[r²SCAN] Ge3Sn3N8 (R-3m), Bi substituting for Sn, 1 in 6: calculated max. energy gap near EF = 0.398 eV, calculated energy gap between occupied and unoccupied states = 0.000 eV